| Formula | Case | Theory | Remark | Energy of the final state relative to the neutral dangling bond alone and H2 in the gas [eV] |
|---|---|---|---|---|
| a Ge dangling bond (backed by three O) near the interface of GeO2 on Ge(110) | 2.0 Å into the amorphous GeO2 from interface 2, total charge 0, reaction: Ge• + H2 → Ge-H + H | RPBE | one path at one site in one model; an end point may not be fully relaxed; the end is hardly a minimum; not checked against measurements | 1.69 |